Calculated properties

Formula	Case	Theory	Remark	Result
amorphous InGaZnO4	O atom (bonded to 2 In and 1 Ga; 2.49 Å from the defect) at interstitial H (charge -1; as H on metal; nearest metals Ga at 1.6 Å, In at 2.1 Å, In at 2.7 Å, Zn at 3.3 Å and In at 3.4 Å)	r2SCAN	not checked against measurements; a learned potential made the glass; usually not the lowest form at this charge; without the cell's charged background, about 0.2 eV higher per unit of positive charge; with the core hole its sign may differ	O 1s BE shift (initial state only) vs. mean O BE of the defect-free film -0.18 eV; initial-state oxygen 1s core-electron binding energy minus that of the same atom without the defect -0.16 eV
amorphous GaZnO_x (Ga/Zn = 1/2)	O atom (neighbours Ga at 1.81 Å (which has 4 O), Zn at 1.91 Å (4 O), Zn at 1.94 Å (4 O); 3.72 Å from the defect) at an O vacancy holding one H (charge +1; as H on metal; the missing O was bonded to 2 Ga and 1 Zn; nearest metals Ga at 1.7 Å, Zn at 2.9 Å, Ga at 3.0 Å, Zn at 3.4 Å and Zn at 3.4 Å)	HSE06 ΔSCF on r2SCAN geometries	not checked against measurements; a learned potential made the glass; without the cell's charged background, about 0.2 eV higher per unit of positive charge	oxygen 1s core-level binding energy minus its mean value in the film without defects 0.11 eV